Relaxed structures from a DFT study of C on As's site at the As core of the Frank partial of vacancy type in GaAs (F-43m)

They can include metastable forms and reference structures, such as a clean host or a free molecule. Learned potentials proposed many of the starting structures, and made any amorphous part.

The defect in the dipole's cell (As307CGa308, charge -1), relaxed in r2SCAN:
616
Lattice="21.3215 -21.2769 -1.8854 20.0624 21.2769 1.9412 0 0 16.0337" pbc="T T T"
As 23.969 -11.873 0.049
Ga 26.29 -11.041 0.027
As 26.292 -8.583 0.032
Ga 28.541 -7.617 0.008
As 33.074 -7.469 0.033
Ga 7.868 -6.63 0.044
As 28.514 -5.208 0.024
Ga 24.007 -4.54 0.04
As 7.924 -4.161 0.031
Ga 30.557 -3.883 0.036
As 35.28 -3.741 0.05
Ga 10.289 -3.59 -0.03
Ga 3.354 -2.954 0.03
As 24.097 -2.107 0.038
Ga 29.539 -1.701 0.04
Ga 26.359 -1.224 0.026
As 3.496 -0.469 0.041
As 37.706 -0.355 0.048
As 19.103 -18.341 0.091
Ga 21.491 -17.577 0.093
As 21.581 -15.113 0.072
Ga 23.94 -14.336 0.059
Ga 16.942 -14.094 0.077
As 16.999 -11.628 0.07
Ga 19.344 -10.936 0.065
Ga 12.429 -10.387 0.079
As 19.376 -8.485 0.063
As 12.449 -7.931 0.091
Ga 21.7 -7.745 0.053
Ga 14.817 -7.367 0.06
Ga 35.275 -6.271 0.051
As 21.706 -5.301 0.053
As 14.851 -4.937 0.063
Ga 17.18 -4.254 0.093
Ga 37.637 -2.854 0.055
As 17.218 -1.83 0.144
Ga 19.541 -1.152 0.057
Ga 12.731 -0.573 0.115
Ga 15.184 1.998 0.532
As 12.719 1.741 0.909
Ga 9.484 7.553 1.782
As 7.364 6.178 1.936
As 14.103 7.639 1.921
As 9.538 10.014 1.874
As 16.309 11.021 1.949
Ga 11.693 11.315 1.912
Ga 27.464 -14.294 2.032
As 27.476 -11.791 2.038
Ga 29.692 -10.631 2.013
As 29.763 -8.166 2.031
Ga 25.152 -7.765 2.039
Ga 31.898 -6.795 2.041
As 25.151 -5.314 2.041
Ga 27.411 -4.388 2.028
As 31.891 -4.282 2.041
As 4.507 -3.833 2.031
Ga 6.898 -3.161 2.033
Ga 34.055 -2.941 2.048
As 27.729 -1.956 2.032
Ga 22.979 -1.247 2.045
As 7.175 -0.65 2.022
As 34.061 -0.308 2.041
Ga 4.816 0.318 2.02
Ga 31.867 0.993 2.035
As 22.97 1.179 2.044
Ga 25.275 1.954 2.034
As 4.974 2.819 2.009
As 32.152 3.477 2.025
Ga 7.389 3.599 2.018
Ga 34.536 4.035 2.025
As 18.492 4.422 2.043
As 25.295 4.361 2.024
Ga 27.639 4.93 2.023
Ga 20.771 5.247 2.026
As 34.648 6.523 2.013
As 27.722 7.364 2.007
As 20.825 7.703 1.993
Ga 30.099 7.872 2.009
Ga 23.138 8.46 1.997
Ga 16.342 8.577 1.961
As 30.124 10.33 2
As 23.181 10.91 1.982
Ga 25.521 11.602 1.989
Ga 18.613 11.862 1.964
As 25.564 14.052 1.978
As 18.638 14.32 1.955
Ga 20.977 15.104 1.966
As 21.045 17.564 1.958
As 22.679 -18.405 2.102
Ga 17.933 -17.487 2.094
As 25.119 -15.147 2.066
As 18.059 -15.007 2.081
Ga 20.421 -14.271 2.077
As 20.477 -11.806 2.067
As 13.546 -11.326 2.071
Ga 22.815 -11.04 2.056
Ga 15.898 -10.703 2.073
As 22.841 -8.583 2.053
As 15.922 -8.253 2.074
Ga 18.266 -7.599 2.066
As 8.973 -7.546 2.055
Ga 11.324 -6.923 2.063
As 18.292 -5.163 2.07
As 11.358 -4.433 2.068
Ga 20.606 -4.434 2.058
Ga 13.774 -4.045 2.067
As 20.674 -2.002 2.059
As 13.793 -1.65 2.078
Ga 16.121 -0.682 2.088
Ga 38.948 0.455 2.051
C 16.244 1.309 2.099
Ga 18.124 1.954 2.066
Ga 14.039 5.243 2.12
As 11.604 4.734 2.527
As 12.846 1.505 3.392
Ga 15.279 1.999 3.724
As 10.858 6.865 3.659
Ga 12.908 8.254 3.905
As 12.898 10.692 3.924
As 15.149 14.242 3.944
As 17.502 17.596 3.948
As 19.967 20.877 3.948
Ga 26.278 -11.041 4.044
As 26.284 -8.58 4.046
As 12.452 -7.92 4.043
Ga 28.517 -7.585 4.028
As 33.079 -7.481 4.044
As 28.501 -5.187 4.039
Ga 24.01 -4.542 4.047
Ga 17.177 -4.254 4.049
Ga 30.557 -3.882 4.044
Ga 3.355 -2.959 4.027
As 24.099 -2.109 4.048
As 17.221 -1.83 4.014
Ga 29.54 -1.7 4.024
Ga 26.361 -1.229 4.045
As 3.501 -0.474 3.999
Ga 1.162 0.398 3.995
As 30.526 0.5 4.044
Ga 35.354 0.515 4.038
As 26.388 1.152 4.044
As 19.48 1.275 4.029
Ga 21.789 2.016 4.02
As 8.586 2.61 4.038
As 35.613 3.049 4.033
Ga 3.752 3.651 3.994
As 28.731 4.119 4.045
As 21.902 4.448 4.034
Ga 31.118 4.483 4.041
Ga 24.207 5.189 4.04
Ga 17.432 5.337 4.022
As 31.208 6.942 4.019
Ga 33.571 7.489 4.02
As 24.268 7.621 4.001
As 17.443 7.771 3.983
Ga 26.607 8.281 3.988
Ga 19.734 8.577 3.994
As 26.646 10.717 3.987
As 19.75 11.029 3.973
Ga 29.02 11.268 4
Ga 15.133 11.761 3.953
Ga 22.074 11.794 3.982
As 22.121 14.252 3.972
Ga 24.474 14.971 3.982
Ga 17.466 15.125 3.956
Ga 19.871 18.399 3.957
As 19.104 -18.342 4.102
Ga 21.492 -17.58 4.106
As 21.579 -15.116 4.084
Ga 23.938 -14.34 4.073
Ga 16.941 -14.099 4.082
As 23.962 -11.875 4.062
As 16.999 -11.633 4.074
Ga 19.344 -10.938 4.071
Ga 12.436 -10.376 4.058
As 19.377 -8.487 4.067
Ga 21.702 -7.747 4.058
Ga 14.816 -7.348 4.083
Ga 7.863 -6.625 4.058
Ga 35.276 -6.272 4.058
As 21.709 -5.303 4.057
As 14.842 -4.913 4.092
As 7.911 -4.153 4.061
As 35.28 -3.742 4.05
Ga 37.637 -2.853 4.063
Ga 19.543 -1.147 4.064
Ga 12.734 -0.774 4.122
As 37.705 -0.354 4.054
Ga 8.258 0.114 4.145
As 15.21 4.413 4.051
Ga 10.281 -3.618 4.172
Ga 11.088 3.067 4.23
As 10.37 -1.203 4.812
Ga 28.601 1.828 4.803
Ga 9.568 7.318 5.779
As 9.601 9.869 5.832
As 7.353 6.143 5.898
As 14.012 7.463 5.921
Ga 11.693 11.294 5.926
Ga 27.499 -14.315 6.045
As 27.491 -11.806 6.035
Ga 29.721 -10.673 5.957
As 29.775 -8.194 6.006
Ga 31.897 -6.796 6.042
Ga 27.409 -4.379 6.047
As 31.89 -4.28 6.049
As 4.472 -3.847 6.04
As 27.745 -1.95 6.046
Ga 22.965 -1.252 6.049
Ga 4.67 0.339 6.028
Ga 31.925 0.874 6.046
As 22.905 1.174 6.025
As 16.059 1.38 6.042
Ga 25.191 1.912 6.028
As 4.96 2.821 5.995
As 32.149 3.415 6.033
Ga 7.394 3.593 6.008
Ga 34.522 4.025 6.036
As 25.333 4.342 6.026
Ga 13.938 4.994 6.04
Ga 27.662 5.063 6.026
Ga 20.798 5.286 6.04
As 34.646 6.515 6.026
As 27.707 7.461 6.012
As 20.857 7.731 5.997
Ga 30.102 7.891 6.016
Ga 16.252 8.494 5.975
Ga 23.166 8.48 6.003
As 30.132 10.345 6.007
As 23.19 10.923 5.989
As 16.284 10.964 5.96
Ga 25.533 11.59 5.997
Ga 18.591 11.834 5.973
As 25.567 14.044 5.989
As 18.627 14.3 5.963
Ga 20.969 15.093 5.971
As 21.043 17.558 5.962
As 22.692 -18.403 6.113
Ga 17.931 -17.486 6.102
As 25.138 -15.148 6.074
As 18.056 -15.005 6.09
Ga 20.417 -14.27 6.085
As 20.474 -11.805 6.076
As 13.535 -11.306 6.076
Ga 22.811 -11.038 6.066
Ga 15.896 -10.717 6.078
As 22.838 -8.58 6.063
As 15.923 -8.272 6.074
Ga 25.148 -7.76 6.051
As 8.976 -7.566 6.06
Ga 18.262 -7.596 6.064
Ga 11.361 -7.077 6.075
As 25.15 -5.31 6.052
As 18.279 -5.157 6.054
As 11.416 -4.651 6.081
Ga 20.599 -4.45 6.061
Ga 13.752 -3.992 6.101
Ga 6.841 -3.162 6.062
Ga 34.069 -2.957 6.056
As 20.659 -2.02 6.063
As 13.873 -1.554 6.139
Ga 16.231 -1.013 6.076
As 6.928 -0.634 6.08
As 34.119 -0.338 6.05
Ga 38.956 0.453 6.059
Ga 18.389 2.088 6.066
As 18.506 4.524 6.057
As 12.115 3.397 6.388
As 10.391 -1.178 7.34
Ga 28.596 1.831 7.276
As 10.712 6.85 7.837
Ga 12.852 8.16 7.92
As 12.887 10.631 7.928
Ga 26.29 -11.041 8.044
As 26.291 -8.582 8.05
Ga 28.54 -7.617 8.025
As 33.078 -7.479 8.049
As 28.512 -5.207 8.041
As 7.919 -4.165 8.047
Ga 10.283 -3.607 7.982
Ga 3.355 -2.955 8.046
As 24.1 -2.106 8.05
Ga 26.36 -1.222 8.039
Ga 8.34 0.208 7.961
Ga 1.16 0.4 8.034
As 30.52 0.503 8.043
As 26.377 1.158 8.026
As 8.591 2.818 8.043
As 35.612 3.046 8.04
Ga 3.774 3.652 8.001
As 28.729 4.126 8.014
As 21.92 4.449 8.038
Ga 31.117 4.484 8.021
Ga 24.221 5.191 8.015
As 31.207 6.943 8.019
Ga 33.567 7.503 8.024
As 24.269 7.622 8.013
As 17.451 7.77 7.979
Ga 26.607 8.276 8.034
Ga 19.742 8.579 7.99
As 26.639 10.71 8.012
As 19.75 11.028 7.98
Ga 29.01 11.256 8.01
Ga 15.115 11.742 7.955
Ga 22.073 11.791 7.989
As 15.144 14.232 7.951
As 22.112 14.247 7.98
Ga 24.462 14.961 7.986
Ga 17.463 15.122 7.963
As 17.504 17.596 7.955
Ga 19.877 18.401 7.964
As 19.992 20.88 7.956
As 19.103 -18.341 8.108
Ga 21.491 -17.576 8.109
As 21.58 -15.111 8.089
Ga 23.94 -14.336 8.075
Ga 16.942 -14.094 8.093
As 23.968 -11.872 8.066
As 16.998 -11.628 8.086
Ga 19.343 -10.933 8.078
Ga 12.428 -10.393 8.094
As 19.373 -8.482 8.071
As 12.446 -7.939 8.105
Ga 21.699 -7.747 8.067
Ga 14.815 -7.378 8.075
Ga 7.867 -6.634 8.06
Ga 35.276 -6.274 8.068
As 21.705 -5.304 8.065
As 14.85 -4.95 8.077
Ga 24.005 -4.539 8.054
Ga 17.196 -4.315 8.079
Ga 30.556 -3.883 8.053
As 35.281 -3.743 8.067
Ga 37.638 -2.855 8.072
As 17.249 -1.902 8.102
Ga 29.538 -1.701 8.055
Ga 19.563 -1.169 8.083
Ga 12.718 -0.591 8.106
As 3.497 -0.469 8.057
As 37.706 -0.356 8.066
Ga 35.354 0.513 8.062
As 19.565 1.26 8.051
Ga 21.858 2.013 8.053
As 15.128 4.505 8.113
Ga 17.401 5.337 8.07
Ga 14.979 2.1 8.187
Ga 10.746 4.346 8.153
As 12.623 1.74 8.878
Ga 9.484 7.558 9.8
As 14.102 7.632 9.94
As 9.538 10.017 9.891
Ga 11.701 11.302 9.928
Ga 27.464 -14.293 10.05
Ga 29.693 -10.631 10.031
As 29.763 -8.166 10.048
Ga 27.408 -4.385 10.045
As 4.506 -3.833 10.048
Ga 6.897 -3.162 10.05
As 27.727 -1.953 10.049
As 7.175 -0.65 10.039
Ga 4.815 0.318 10.036
As 4.97 2.82 10.025
As 32.15 3.478 10.041
Ga 7.382 3.603 10.032
Ga 34.535 4.035 10.042
As 25.297 4.361 10.04
Ga 27.641 4.928 10.04
Ga 20.825 5.298 10.043
As 7.364 6.18 9.953
As 34.647 6.523 10.03
As 27.722 7.363 10.023
As 20.845 7.739 10.009
Ga 30.099 7.869 10.026
Ga 23.157 8.479 10.014
Ga 16.343 8.569 9.979
As 30.123 10.327 10.016
As 23.187 10.924 9.999
As 16.31 11.014 9.966
Ga 25.526 11.607 10.006
Ga 18.613 11.86 9.981
As 25.564 14.055 9.994
As 18.637 14.318 9.971
Ga 20.977 15.103 9.982
As 21.045 17.564 9.975
As 22.679 -18.405 10.118
Ga 17.934 -17.487 10.111
As 25.119 -15.147 10.082
As 18.059 -15.006 10.097
Ga 20.42 -14.267 10.094
As 20.474 -11.801 10.084
As 27.476 -11.79 10.056
As 13.544 -11.329 10.088
Ga 22.814 -11.04 10.072
Ga 15.896 -10.707 10.091
As 22.838 -8.582 10.07
As 15.922 -8.258 10.091
Ga 25.149 -7.763 10.056
As 8.96 -7.561 10.072
Ga 18.269 -7.611 10.084
Ga 11.309 -6.953 10.081
Ga 31.899 -6.798 10.055
As 25.148 -5.312 10.058
As 18.294 -5.177 10.087
As 11.326 -4.471 10.086
Ga 20.608 -4.449 10.075
As 31.891 -4.285 10.057
Ga 13.738 -4.105 10.083
Ga 34.054 -2.942 10.064
As 20.691 -2.015 10.076
As 13.713 -1.713 10.093
Ga 22.995 -1.247 10.062
Ga 16.093 -1.073 10.097
As 34.059 -0.308 10.058
Ga 38.948 0.455 10.068
Ga 31.863 0.993 10.052
As 22.985 1.18 10.061
As 16.252 1.316 10.108
Ga 25.288 1.953 10.051
Ga 18.52 2.087 10.078
As 18.54 4.518 10.06
Ga 14.006 5.235 10.142
As 11.578 4.732 10.547
As 12.764 1.501 11.401
As 10.856 6.869 11.677
Ga 12.917 8.241 11.936
As 12.902 10.681 11.946
Ga 28.517 -7.585 12.045
Ga 3.355 -2.958 12.045
Ga 29.539 -1.7 12.04
As 3.501 -0.474 12.016
Ga 1.162 0.398 12.012
As 35.613 3.049 12.05
Ga 3.751 3.652 12.012
As 31.206 6.94 12.036
Ga 33.57 7.487 12.037
As 24.27 7.622 12.019
As 17.442 7.77 12.005
Ga 26.608 8.278 12.006
Ga 19.735 8.58 12.016
As 26.641 10.712 12.004
As 19.749 11.031 11.992
Ga 29.015 11.256 12.017
Ga 15.135 11.757 11.971
Ga 22.074 11.795 12
As 15.15 14.239 11.961
As 22.12 14.253 11.989
Ga 24.474 14.971 12
Ga 17.466 15.124 11.974
As 17.502 17.595 11.965
Ga 19.871 18.399 11.974
As 19.967 20.877 11.965
As 19.104 -18.341 12.119
Ga 21.492 -17.579 12.123
As 21.578 -15.114 12.1
Ga 23.937 -14.34 12.09
Ga 16.941 -14.099 12.1
As 23.961 -11.874 12.079
As 16.999 -11.633 12.093
Ga 26.277 -11.04 12.061
Ga 19.343 -10.935 12.092
Ga 12.434 -10.382 12.078
As 26.283 -8.58 12.063
As 19.375 -8.483 12.093
As 12.448 -7.928 12.063
Ga 21.701 -7.748 12.077
As 33.079 -7.481 12.059
Ga 14.813 -7.357 12.102
Ga 7.859 -6.63 12.076
Ga 35.277 -6.272 12.074
As 21.708 -5.305 12.08
As 28.499 -5.186 12.056
As 14.84 -4.922 12.113
Ga 24.009 -4.541 12.067
Ga 17.191 -4.312 12.096
As 7.904 -4.158 12.079
Ga 30.556 -3.882 12.058
As 35.28 -3.742 12.066
Ga 37.637 -2.852 12.079
As 24.101 -2.108 12.071
As 17.248 -1.898 12.086
Ga 19.561 -1.163 12.071
Ga 26.363 -1.227 12.065
As 37.705 -0.354 12.07
As 30.522 0.502 12.062
Ga 35.353 0.515 12.054
As 26.379 1.153 12.074
As 19.558 1.265 12.109
Ga 21.853 2.015 12.068
Ga 15.061 2.093 12.088
As 8.562 2.614 12.059
As 28.729 4.117 12.064
As 15.182 4.488 12.107
As 21.912 4.451 12.055
Ga 31.116 4.481 12.058
Ga 24.215 5.191 12.061
Ga 17.441 5.334 12.07
Ga 10.273 -3.63 12.195
Ga 12.722 -0.779 12.156
Ga 8.253 0.114 12.164
Ga 11.044 3.088 12.272
As 10.36 -1.212 12.833
Ga 28.596 1.827 12.827
Ga 9.568 7.314 13.803
As 9.602 9.866 13.849
As 7.351 6.143 13.917
Ga 11.692 11.295 13.942
Ga 29.721 -10.674 13.974
As 29.775 -8.194 14.021
Ga 4.668 0.339 14.046
As 4.954 2.821 14.015
Ga 7.384 3.594 14.033
As 25.333 4.34 14.05
Ga 27.662 5.061 14.046
As 34.645 6.515 14.044
As 14.012 7.468 13.971
As 27.706 7.459 14.031
As 20.856 7.73 14.016
Ga 30.101 7.888 14.034
Ga 16.252 8.496 14.001
Ga 23.164 8.479 14.021
As 30.13 10.341 14.025
As 23.188 10.922 14.007
As 16.284 10.965 13.98
Ga 25.531 11.587 14.014
Ga 18.591 11.835 13.993
As 25.563 14.041 14.007
As 18.627 14.301 13.981
Ga 20.969 15.094 13.99
As 21.043 17.558 13.979
As 22.69 -18.403 14.131
Ga 17.931 -17.486 14.119
As 25.137 -15.148 14.091
As 18.056 -15.005 14.107
Ga 20.417 -14.27 14.103
Ga 27.498 -14.315 14.064
As 20.475 -11.805 14.094
As 27.49 -11.807 14.052
As 13.535 -11.306 14.096
Ga 22.811 -11.038 14.084
Ga 15.896 -10.716 14.097
As 22.839 -8.58 14.082
As 15.923 -8.271 14.095
Ga 25.149 -7.76 14.068
As 8.975 -7.566 14.078
Ga 18.262 -7.595 14.101
Ga 11.36 -7.076 14.095
Ga 31.895 -6.793 14.056
As 25.151 -5.31 14.071
As 18.278 -5.156 14.115
As 11.415 -4.649 14.103
Ga 20.598 -4.449 14.084
Ga 27.409 -4.379 14.065
As 31.89 -4.277 14.064
Ga 13.751 -3.986 14.119
As 4.471 -3.848 14.059
Ga 6.84 -3.162 14.081
Ga 34.069 -2.956 14.071
As 20.658 -2.019 14.086
As 27.746 -1.95 14.065
Ga 22.964 -1.253 14.072
Ga 16.23 -1.01 14.116
As 6.926 -0.634 14.099
As 34.119 -0.338 14.066
Ga 38.956 0.453 14.076
Ga 31.925 0.874 14.062
As 22.904 1.173 14.092
Ga 25.19 1.911 14.07
Ga 18.386 2.087 14.109
As 32.149 3.415 14.051
Ga 34.522 4.025 14.053
As 18.506 4.523 14.096
Ga 13.935 4.999 14.126
Ga 20.798 5.285 14.06
As 13.871 -1.548 14.164
As 16.058 1.381 14.233
As 12.124 3.382 14.409
Ga 28.6 1.831 15.3
As 10.401 -1.163 15.361
As 10.715 6.84 15.857
Ga 8.34 0.207 15.978
Ga 3.772 3.652 16.021
As 28.73 4.127 16.034
Ga 31.119 4.484 16.039
Ga 24.21 5.186 16.036
As 31.207 6.944 16.037
Ga 33.567 7.504 16.042
As 24.263 7.617 16.031
As 17.451 7.77 16
Ga 12.841 8.178 15.951
Ga 19.74 8.574 16.012
As 12.881 10.644 15.95
As 26.637 10.707 16.03
As 19.75 11.025 15.999
Ga 29.008 11.255 16.028
Ga 15.113 11.747 15.973
Ga 22.072 11.789 16.008
As 15.143 14.236 15.968
As 22.112 14.245 15.998
Ga 24.461 14.959 16.005
Ga 17.463 15.124 15.98
As 17.504 17.597 15.972
Ga 19.877 18.402 15.981
As 19.992 20.881 15.972
Ga 1.16 0.4 16.051
As 30.524 0.501 16.061
Ga 35.355 0.513 16.079
As 26.386 1.156 16.056
As 19.482 1.27 16.134
Ga 21.79 2.012 16.102
As 8.594 2.815 16.06
As 35.613 3.046 16.057
As 21.908 4.444 16.06
Ga 17.39 5.339 16.117
Ga 26.602 8.273 16.052
Ga 10.763 4.328 16.18
As 15.157 4.423 16.165
